r2SCAN+U gives tetragonal LiSr2NiO4 (I4/mmm) a net magnetization of 0.00 μ_B/atom.